DFT results

PET-OMAD-S (machine-learned potential) run on Ga2In3N5 (I-4m2, No. 119) finished: bulk modulus = 147 GPa
HISS run on GaK2H5 (P4/mmm, No. 123) finished: bulk modulus = 22 GPa
PET-MAD-S 1.6 (machine-learned potential) run on CsCuF5 (Immm) finished: bulk modulus = 27 GPa
MACE-MPA-0 (machine-learned potential) run on Ca2Sr2BaTe5 (C2/m, No. 12) finished: bulk modulus = 34 GPa
PET-OMAD-S (machine-learned potential) run on Cd3MgS3Se (Cm, No. 8) finished: bulk modulus = 57 GPa
PBEsol run on AgSbSn (I4mm, No. 107) finished: bulk modulus = 64 GPa
SevenNet-0 (machine-learned potential) run on Mo2Ti (Cmcm, No. 63) finished: bulk modulus = 197 GPa
PBEsol run on Al6ZnCuLa2 (P4mm, No. 99) finished: bulk modulus = 83 GPa
r²SCAN run on SnHgNa2Se3S (P1, No. 1) finished: bulk modulus = 27 GPa
HSE06 run on Zn2Sb2O7 (C2/m, No. 12) finished: bulk modulus = 86 GPa
PET-MAD-S 1.6 (machine-learned potential) run on KCs2Br3 (P-3m1, No. 164) finished: bulk modulus = 12 GPa
PET-MAD-S 1.6 (machine-learned potential) run on SnCuPdHf (F-43m, No. 216) finished: bulk modulus = 134 GPa